Compound  Space group  Method  Absorption of a small sphere in water (400 to 700 nm) [μm²/μm³]  Absorption of a small sphere in water (700 to 1350 nm) [μm²/μm³]
orthorhombic Sc<sub>5</sub>RuGa<sub>2</sub>  #55  DFT-r2SCAN  16  4.7
orthorhombic Hg<sub>3</sub>Te<sub>2</sub>Se  #44  r²SCAN+rVV10  13  2.8
tetragonal Ca<sub>2</sub>Ni<sub>3</sub>PtSb<sub>4</sub>  #115  DFT-r2SCAN  23  7.2
tetragonal Rh<sub>3</sub>IrZn<sub>4</sub>  #123  DFT-r2SCAN  21  6.2
rhombohedral ZrNi<sub>3</sub>  #166  DFT-r2SCAN  8.6  2.4
tetragonal YPt<sub>7</sub>Sn<sub>2</sub>P<sub>2</sub>  #139  DFT-r2SCAN  13  5.8
orthorhombic Mg<sub>2</sub>Zn<sub>2</sub>Ga  #71  DFT-r2SCAN  8.5  3.3
tetragonal Co<sub>2</sub>Ni<sub>3</sub>  #139  DFT-r2SCAN  12  3.7
tetragonal La<sub>2</sub>MgPd<sub>3</sub>Sn<sub>4</sub>  #115  DFT-r2SCAN  20  7.8
MgZn4Ga2  P-1  DFT-r2SCAN  6.2  2.1
cubic Ba<sub>2</sub>B<sub>12</sub>H<sub>12</sub>  #202  DFT-r2SCAN  11  24
monoclinic Ni<sub>5</sub>As<sub>4</sub>  #12  DFT-r2SCAN  19  4.8
tetragonal LaFeSiN  #129  DFT-r2SCAN  15  7.4
rhombohedral Y<sub>8</sub>GeSe<sub>3</sub>S<sub>4</sub>  #166  DFT-r2SCAN  33  13
monoclinic Mg<sub>8</sub>PdCu<sub>2</sub>  #12  DFT-r2SCAN  12  3.0
D019 Ni<sub>3</sub>Sn  -  DFT-r2SCAN  24  4.5